HfNbSn2S8 in P3m1, Te substituting for S (site 7 of 8), 1 in 24
functional: rVV10
remark: doubtful: the cells may differ in a second way, such as a distortion that only some of them made, so their differences needn't come from the stated change
density of states within about 0.4 eV of the Fermi energy: 0.248 states/eV per atom

LaCoC in P21/c, no. 14, (010)-oriented surface, 9.4 Å film
functional: HSE06 hybrid DFT
remark: doubtful: it includes the strain energy of another functional's geometry
surface energy: 1.2 J/m^2

MnPt8 in I4/mmm, no. 139, neutral Pt vacancy (VPt) (next to 2 Mn and 10 Pt), 27-atom cell, Mn-rich
functional: DFT (PBEsol)
formation energy: 1.0 eV

Fe7Rh in Im-3m, neutral Rh vacancy, 32-atom cell, Rh-rich
functional: DFT (PBEsol)
formation energy: 2.2 eV

Ba2Cu4Zn5 in C2/m, no. 12
functional: M11-L
density of states within about 0.4 eV of the Fermi energy: 0.447 states/eV per atom

Pd2Cu2Sn in C2/m, no. 12, (100)-oriented surface, 12.6 Å film
functional: DFT (PBEsol)
surface energy: 1.3 J/m^2

La3Co2Sn7 in P2/m, no. 10, Zn on the Co site (ZnCo), 1 in 4
functional: optPBE-vdW
substitutional energy: 0.4 eV

Pt2CuGa in I4/mmm, no. 139, neutral Cu antisite on the Pt site (CuPt), 32-atom cell, from the pure elements
functional: r2SCAN+SOC
formation energy: 0.7 eV

Ru4RhAl5 in P4/m
functional: SevenNet-l3i5 (machine-learned potential)
remark: without LO-TO splitting
highest phonon wavenumber at q = 0 (without LO–TO splitting): 343 cm-1

Mn2FeGa in F-43m, no. 216
functional: r2SCAN meta-GGA
computed energy gap: 0.0 eV

LaIrCoSi2 in I-4m2, neutral Co vacancy, 25-atom cell, from the pure elements
functional: HSE06 hybrid DFT
remark: doubtful: it includes the strain energy of another functional's geometry
formation energy: 1.6 eV

Fe5Ge in P-3m1, no. 164, (11-20)-oriented surface, 8.0 Å film
functional: vdW-DF-cx
density of states within about 0.2 eV of the Fermi energy: 0.966 states/eV per atom
spin polarization near EF: -26.75 %
maximum spin magnetic moment on a single atom: 2.543 μ_B

CsPb2F5 in I4/mmm, (100) surface, 4.7 Å film
functional: DFT (PBEsol)
remark: doubtful: the cells may differ in a second way, such as a distortion that only some of them made, so their differences needn't come from the stated change
EA: 1.3 eV

MoIrCo3Ni3 in P-4m2, no. 115
functional: r2SCAN+rVV10
density of states within about 0.4 eV of the Fermi energy: 0.986 states/eV per atom
spin polarization near EF: -7.77 %
maximum spin magnetic moment on a single atom: 1.790 μ_B

TiIrPt in P63/mmc, (11-20) surface, 8.7 Å film
functional: DFT-LDA
density of states within about 0.2 eV of the Fermi energy: 0.693 states/eV per atom

CaV2O5 in P21/m, no. 11
functional: DFT (PBEsol)
maximum spin magnetic moment on a single atom: 0.691 μ_B

YMn2Si in R3m, no. 160, neutral Si vacancy (VSi), 32-atom cell
functional: DFT (PBEsol)
average outward relaxation of the first-neighbor shell around the defect: -0.040 Å
largest host-atom relaxation distance: 0.056 Å

Ga3AlP3Sb in R3m, (11-20) surface, 9.9 Å film
functional: DFT-LDA
EA: 4.6 eV

Co5Te6, (10-11) thin film, about 11 Å thick, with Se for the outermost Te
functional: HSE06 hybrid DFT
density of states within about 0.2 eV of the Fermi energy: 0.353 states/eV per atom

Heusler NbNi2Ga, (110)-oriented surface, 6.3 Å film
functional: MS1
WF: 4.3 eV

ordered Mg0.75Zn0.25La in P4/mmm, no. 123, neutral La vacancy (VLa) (8-fold site), 32-atom cell
functional: r2SCAN+D3(BJ)+SOC
density of states within about 0.4 eV of the Fermi energy: 1.026 states/eV per atom

La2Ni3Zn5 in P-4m2, no. 115, neutral Ni vacancy (VNi) (4-fold site), 30-atom cell, from the pure elements
functional: DFT (PBEsol)
formation energy: 1.0 eV

rutile germania, P on the Ge site (PGe), 1 in 16
functional: r2SCAN meta-GGA
a-axis lattice constant: 4.416 Å
c-axis lattice parameter: 2.872 Å
average of the 6 shortest interatomic distances from the doping site: 1.753 Å
ΔV_atom/V_atom: 0.307 %

C49-titanium disilicide, (110)-oriented surface, 17.0 Å film
functional: DFT-LDA
WF: 3.4 eV
experimental value: TiSi2 (Fddd): work function 4 eV

Zr3Rh2PdAl2In in Amm2, no. 38
functional: r2SCAN meta-GGA
V/N: 18 Å³ per atom

Hf2TiMoSi2 in P21/m, (010) surface, 10.5 Å film
functional: HSE06 hybrid DFT
density of states within about 0.2 eV of the Fermi energy: 0.522 states/eV per atom

V5Cr in Cmmm
functional: DFT (PBEsol)
θD from elastic constants: 333.2 K

cubic perovskite caesium cadmium chloride, neutral H interstitial (H_{i}), 35-atom cell
functional: r2SCAN meta-GGA
largest host-atom relaxation distance: 0.387 Å

ordered Ga1.5Al0.5Se0.5Te2.5 in Cm, no. 8, (010)-oriented surface, 4.1 Å film
functional: GAM
EA: 3.7 eV

PtFeO2 in R-3m, no. 166, (11-20)-oriented surface, 4.2 Å film
functional: WC
remark: doubtful: it includes the strain energy of another functional's geometry
surface energy: 1.3 J/m^2

Tl2Sn2S3 in C2/c, neutral Sn vacancy, 28-atom cell, from the pure elements
functional: r2SCAN meta-GGA
formation energy: 1.4 eV

TaMoSe4 in Pm, no. 6, free-standing 2D crystal, 1 layer
functional: DFT-LDA
computed energy gap: 0.0 eV